Calculated properties

PoSbBr (P3m1) / PET-MAD-S 1.6+D3(BJ) (machine-learned potential) / frequency of the lowest Γ-point optical mode (negative values denote imaginary frequencies) 62.18 1/cm
VHf2Pt2S10 (P-3m1) / MACE-MPA-0+D3(BJ) (machine-learned potential) / frequency of the lowest Γ-point optical mode (negative values denote imaginary frequencies) -94.54 1/cm
CoIrSr (Imma) / PBEsol / frequency of the lowest Γ-point optical mode (negative values denote imaginary frequencies) 40.73 1/cm
BaLiPt (P4/nmm) / SOGGA / frequency of the lowest Γ-point optical mode (negative values denote imaginary frequencies) 52.52 1/cm
Ni2Fe2Mn3 (Imm2) / MEAM (force field) / frequency of the lowest Γ-point optical mode (negative values denote imaginary frequencies) 75.04 1/cm
MgSnSSe, ultrathin sheet, +1.5% equibiaxial in-plane strain / PBEsol / frequency of the lowest Γ-point optical mode (negative values denote imaginary frequencies) 31.14 1/cm
RhCoHf2 (P4/mmm) / PBEsol / frequency of the lowest Γ-point optical mode (negative values denote imaginary frequencies) 78.37 1/cm
SnGaPd (R3m) / PET-OMat-S (machine-learned potential) / frequency of the lowest Γ-point optical mode (negative values denote imaginary frequencies) 64.68 1/cm
Ni4In5 (I4/mmm) / PBEsol / frequency of the lowest Γ-point optical mode (negative values denote imaginary frequencies) -73.45 1/cm
Pt2VTeSe5 (Cm) / MACE-MPA-0 (machine-learned potential) / frequency of the lowest Γ-point optical mode (negative values denote imaginary frequencies) 48.10 1/cm
Sn3Nb5C (P63/mcm) / SevenNet-0 (machine-learned potential) / frequency of the lowest Γ-point optical mode (negative values denote imaginary frequencies) 54.96 1/cm
WTi4C2N3 (R3m) / PET-OMat-S (machine-learned potential) / frequency of the lowest Γ-point optical mode (negative values denote imaginary frequencies) 93.20 1/cm
PbCdMg3SeTe4 (Cm) / MACE-MPA-0 (machine-learned potential) / frequency of the lowest Γ-point optical mode (negative values denote imaginary frequencies) 23.44 1/cm
PtGe2SSe2 (P3m1) / PET-MAD-S 1.6 (machine-learned potential) / frequency of the lowest Γ-point optical mode (negative values denote imaginary frequencies) -139.8 1/cm
Pd9V7 (I4/mmm) / MACE-MPA-0 (machine-learned potential) / frequency of the lowest Γ-point optical mode (negative values denote imaginary frequencies) 70.47 1/cm
La2Co2Ge (R-3m) / PBEsol / frequency of the lowest Γ-point optical mode (negative values denote imaginary frequencies) 22.32 1/cm
TiNiCu2 (F-43m) / EAM (force field) / frequency of the lowest Γ-point optical mode (negative values denote imaginary frequencies) 181.1 1/cm
CoFeSi (P63/mmc) / PET-OMat-S (machine-learned potential) / frequency of the lowest Γ-point optical mode (negative values denote imaginary frequencies) -143.7 1/cm
InKS2 (Pna21) / PET-OMat-S (machine-learned potential) / frequency of the lowest Γ-point optical mode (negative values denote imaginary frequencies) 42.68 1/cm
C5H10N2O6 (P21), under 8 GPa / r2SCAN+D3(BJ) / frequency of the lowest Γ-point optical mode (negative values denote imaginary frequencies) 71.53 1/cm
Ni8RhW2 (C2/m) / PBEsol / frequency of the lowest Γ-point optical mode (negative values denote imaginary frequencies) 120.8 1/cm
Hf2CAs (P63/mmc) / optPBE-vdW / frequency of the lowest Γ-point optical mode (negative values denote imaginary frequencies) 75.78 1/cm
Co4P6N12S (I-43m) / PET-OMat-S (machine-learned potential) (remark: not the ground state) / frequency of the lowest Γ-point optical mode (negative values denote imaginary frequencies) 132.8 1/cm
ordered Ga0.2Al0.8As (I-4m2) / GFN1-xTB (tight binding) / frequency of the lowest Γ-point optical mode (negative values denote imaginary frequencies) 51.79 1/cm
Ba3GeO (Pm-3m) / HSE06 / frequency of the lowest Γ-point optical mode (negative values denote imaginary frequencies) 28.11 1/cm
Ba2GeS3 (C2/c) / SevenNet-l3i5 (machine-learned potential) / frequency of the lowest Γ-point optical mode (negative values denote imaginary frequencies) -100.8 1/cm
In6YLu (P4/mmm) / PET-OMAD-S (machine-learned potential) / frequency of the lowest Γ-point optical mode (negative values denote imaginary frequencies) 65.32 1/cm
Sr2CoZnO2Se2 (P3m1) / MACE-MPA-0 (machine-learned potential) / frequency of the lowest Γ-point optical mode (negative values denote imaginary frequencies) 54.86 1/cm
Au4HfMg3 (P4/mmm) / PBEsol / frequency of the lowest Γ-point optical mode (negative values denote imaginary frequencies) 45.42 1/cm
Cu2Co2MoTi3 (P4mm) / EAM (force field) / frequency of the lowest Γ-point optical mode (negative values denote imaginary frequencies) 35.46 1/cm
InLaSr2Te4 (P2/m) / PBEsol / frequency of the lowest Γ-point optical mode (negative values denote imaginary frequencies) 39.04 1/cm
C4H8I4Sn (P-421c), under 3 GPa / CHGNet 0.3.0+D3(BJ) (machine-learned potential) / frequency of the lowest Γ-point optical mode (negative values denote imaginary frequencies) -31.08 1/cm